Computed values

| crystal | symmetry | method | volume [Å³/atom] |
|---|---|---|---|
| UTaC2 | No. 141 | r2SCAN+rVV10 | 12.9 |